First-principles data

Task: estimate the r2SCAN+rVV10 result for CdMnGa4S8 in P-4.
Answer: total magnetic moment per atom 0.00 μB/atom

Task: estimate the r2SCAN+rVV10 result for O₃TiTl₂ in Pnma, orthorhombic.
Answer: total magnetic moment per atom 0.00 μB/atom

Task: estimate the DFT (r2SCAN) result for C₄CaCr₄ in I4/m, tetragonal.
Answer: total magnetic moment per atom 0.33 μB/atom

Q: What does DFT (r2SCAN) give for Cs3Au6Tl5 in Immm?
A: The total magnetic moment per atom is 0.00 μB/atom.

Q: What does DFT (r2SCAN) give for VW₇ in P4/mmm, tetragonal?
A: The total magnetic moment per atom is 0.00 μB/atom.

Q: What does r2SCAN+rVV10 give for As₄Te₃ in R3̄m, rhombohedral?
A: The total magnetic moment per atom is 0.00 μB/atom.

Task: estimate the r2SCAN+rVV10 result for Pd2Au3In3 in Pbam.
Answer: total magnetic moment per atom 0.00 μB/atom

Q: What does DFT (r2SCAN) give for Mg3Rh3Sn in R3m?
A: The total magnetic moment per atom is 0.00 μB/atom.

Q: What does DFT (PBEsol) give for Ti3ZnO in Pm-3m?
A: The total magnetic moment per atom is 0.00 μB/atom.

Task: estimate the DFT (r2SCAN) result for LiV2N3 in Cmcm (remark: the magnetic order is undecided).
Answer: total magnetic moment per atom 0.00 μB/atom

Task: estimate the DFT (r2SCAN) result for Al₃N₂Sc₉ in P3̄m1, trigonal (remark: the magnetic order is undecided).
Answer: total magnetic moment per atom 0.13 μB/atom

Task: estimate the DFT (r2SCAN) result for CdMg₂Se₅Zn₂ in C2, monoclinic.
Answer: total magnetic moment per atom 0.00 μB/atom